DFT results

Compound, Space group, System, Theory, Remark, Maximum displacement of a host atom from its unrelaxed position [angstrom]
Ge₂Si₇C, "R3m, #160", "neutral silicon vacancy defect (site 1 of 7), supercell of 30 atoms", r²SCAN, -, 0.797
Y2Co4Si3P, P4mm, "neutral H interstitial, 40-atom cell", PBEsol, -, 0.059
Fr2GeP2, Ibam, "neutral Ge interstitial, 30-atom cell", HSE06, -, 1.131
Mn-Ir compound Mn₃Ir, "Pm3̄m, #221", "neutral manganese vacancy defect, supercell of 32 atoms", r²SCAN, "doubtful: the cells may differ in a second way, such as a distortion that only some of them made, so their differences needn't come from the stated change", 0.215
CuSnAsS4, Imma, "neutral Cu interstitial, 28-atom cell", r²SCAN, -, 0.153
HfZr4C5, C2/m, "neutral O interstitial, 30-atom cell", r²SCAN, -, 0.188
Sr2Pd2Zn3, C2/m, "neutral B interstitial, 28-atom cell", r²SCAN, -, 1.197
ordered InP₀.₁₂₅As₀.₃₇₅Sb₀.₅, "R3m, #160", "neutral phosphorus interstitial, supercell of 48 atoms", r²SCAN, -, 1.456
Na₅PuO₆ (sodium plutonium oxide), "C2/m, #12", "neutral oxygen vacancy defect (site 1 of 2), supercell of 36 atoms", PBEsol, -, 0.324
Ba₂RuSnO₆ (barium ruthenium tin oxide), "Fm3̄m, #225", "neutral tin interstitial, supercell of 30 atoms", PBEsol, -, 1.429
Pd-Ag-Bi compound Pd₆AgBi, "P4/mmm, #123", "neutral silver interstitial, supercell of 32 atoms", r²SCAN, -, 0.797
La-Rh-Ga compound LaRhGa₆, "P4/mmm, #123", "neutral argon interstitial, supercell of 32 atoms", r²SCAN, -, 0.211